gallium mononitride, chromium substitutional on gallium, charge +1, spin 1, about C3v symmetry, nucleus: Cr with 4 N at 1.87 to 1.88 Å, part of the defect and with the most spin | PBEsol on HSE06 geometries (remark: transition-metal guests' couplings missed their lab check; the orbital term is left out, and may be large) | ⁵³Cr isotropic hyperfine parameter a 19.8 MHz | ⁵³Cr dipolar hyperfine coupling A$_{dip}$ (A∥ = A$_{iso}$ + 2A_dip) -1.06 MHz
diamond cubic Si (Fd-3m), Al on Si's site next to interstitial Cr, charge +1, spin 2, about Cs symmetry, nucleus: Cr with 1 Al at 2.48 Å and 9 Si at 2.53 to 2.83 Å, part of the defect and with the most spin | PBEsol on HSE06 geometries (remark: transition-metal guests' couplings missed their lab check; the orbital term is left out, and may be large) | ⁵³Cr isotropic hyperfine parameter a 14.5 MHz | ⁵³Cr dipolar hyperfine coupling A$_{dip}$ (A∥ = A$_{iso}$ + 2A_dip) -2.36 MHz
bixbyite diindium trioxide, chromium substitutional on indium, charge 0, spin 3/2, on the In site with 6 O at a mean 2.18 Å, about S6 symmetry, nucleus: Cr with 6 O at 2.05 Å, part of the defect and with the most spin | DD-PBE0 on HSE06 geometries (remark: transition-metal guests' couplings missed their lab check; the orbital term is left out, and may be large) | ⁵³Cr isotropic hyperfine parameter a 29.3 MHz | ⁵³Cr dipolar hyperfine coupling A$_{dip}$ (A∥ = A$_{iso}$ + 2A_dip) -1.60 MHz
β-Si3N4 (P63/m), Cr on Si's site, charge -1, spin 3/2, about Cs symmetry, nucleus: Cr with 4 N at 1.89 to 1.91 Å, part of the defect and with the most spin | DD-PBE0 on HSE06 geometries (remark: transition-metal guests' couplings missed their lab check; the orbital term is left out, and may be large) | ⁵³Cr isotropic hyperfine parameter a 22.8 MHz | ⁵³Cr dipolar hyperfine coupling A$_{dip}$ (A∥ = A$_{iso}$ + 2A_dip) 5.61 MHz